* gas-phase dissociative ionization e⁻ + Ge(NMe2)4 → Ge(NMe2)3⁺ + NMe2 + 2 e⁻: PBE0-D3(BJ)//ωB97X-D3(BJ) (remark: not checked against measurements) thermodynamic energy threshold E_thr at 0 K 8.55 eV
* the gas-phase dissociative ionization e⁻ + HfCp2F → HfCp2⁺ + F + 2 e⁻: B2GP-PLYP-D3(BJ)//ωB97X-D3(BJ) (remark: not checked against measurements) thermodynamic energy threshold E_thr at 0 K 12.14 eV
* dissociative (e,2e) ionization of gas-phase V(NH₂) to NH₂⁺ and neutral V: B2GP-PLYP-D3(BJ)//ωB97X-D3(BJ) (remark: not checked against measurements; a ground state's spin is unsure) thermodynamic energy threshold E_thr at 0 K 14.32 eV
* gas-phase negative ion formation via e⁻ + TaCl₅ → TaCl₄ + Cl⁻: PBE0-D3(BJ)//ωB97X-D3(BJ) (remark: not checked against measurements) thermodynamic energy threshold E_thr at 0 K 0.12 eV
* dipolar dissociation (DD) channel e⁻ + IrO₂H₂ → O⁻ + [Ir(O)H₂]⁺ + e⁻ (gas phase): r2SCAN-D4//ωB97X-D3(BJ) (remark: not checked against measurements) thermodynamic energy threshold E_thr at 0 K 12.75 eV
* the gas-phase dissociative ionization e⁻ + ZrCl(OMe)2 → Zr(OMe)2 + Cl⁺ + 2 e⁻: CCSD(T)//ωB97X-D3(BJ) (remark: not checked against measurements; a ground state's spin is unsure) thermodynamic energy threshold E_thr at 0 K 18.32 eV
* the gas-phase dissociative electron attachment e⁻ + Te(NH2)2 → Te(NH2) + NH2⁻: CCSD(T)//ωB97X-D3(BJ) (remark: not checked against measurements) thermodynamic energy threshold E_thr at 0 K 1.60 eV
* gas-phase dissociative electron attachment e⁻ + nPrCHO → CH2CHO + C2H5⁻, parent molecule: butanal: r2SCAN-D4//ωB97X-D3(BJ) (remark: not checked against measurements) thermodynamic energy threshold E_thr at 0 K 3.50 eV
* gas-phase dissociative electron attachment e⁻ + MeOCH2CH2OMe → CH2OMe⁻ (rearranged) + CH2OMe, parent molecule: 1,2-dimethoxyethane: ωB97M-V//ωB97X-D3(BJ) (remark: not checked against measurements) thermodynamic energy threshold E_thr at 0 K 1.69 eV
* gas-phase dissociative ionization e⁻ + AlH2(nBu) → AlH(nBu) + H⁺ + 2 e⁻: PBE0-D3(BJ)//ωB97X-D3(BJ) (remark: not checked against measurements) thermodynamic energy threshold E_thr at 0 K 17.04 eV
* gas-phase dissociative electron attachment e⁻ + GeMe3F → GeMe2F⁻ + CH3: r2SCAN-D4//ωB97X-D3(BJ) (remark: not checked against measurements) thermodynamic energy threshold E_thr at 0 K 1.56 eV
* gas-phase ion-pair formation e⁻ + GeMe3I → GeMe2I⁺ + CH3⁻ + e⁻: r2SCAN-D4//ωB97X-D3(BJ) (remark: not checked against measurements) thermodynamic energy threshold E_thr at 0 K 10.02 eV